Compound; Case; Method; Remark; Segregation energy at the most stable site, relative to the most stable site in bulk Cu (negative = bound) [eV]
C at the Σ3 (111)[1-10] symmetric tilt grain boundary (coherent twin) in fcc Cu; 1.51 solute atoms per nm²; r²SCAN; "this method missed its lab check; the solute's site lies off the boundary plane"; -0.04